First-principles data

Compound & Symmetry & Case & Method & Remark & ⁶⁷Zn isotropic hyperfine interaction A$_{iso}$ [MHz] & Axial component (A∥ − A$_{iso}$)/2 of the ⁶⁷Zn hyperfine tensor [MHz] \\
\hline
wurtzite ZnO & - & copper-for-zinc substitution (Cu$_{\mathrm{Zn}}$), charge +1, spin 1, about C1 symmetry, nucleus: Zn with 4 O at 1.95 to 2.04 Å, 3.21 Å from the atom with the most spin, mean of 3 alike & r²SCAN on HSE06 geometries & the isotropic part lacks core polarization & -3.72 & -0.47 \\
ZnGaInO$_{4}$ & P2/m, #10 & fluorine interstitial neighboring a magnesium-for-zinc substitution (F$_{\mathrm{i}}$–Mg$_{\mathrm{Zn}}$), Ga and Zn ordered in rows, charge 0, spin 1/2, about C1 symmetry, nucleus: Zn with 5 O at 1.96 to 2.08 Å, 2.08 Å from the atom with the most spin & PBEsol on HSE06 geometries & a lower, rearranged state exists; the isotropic part lacks core polarization & -16.8 & 2.43 \\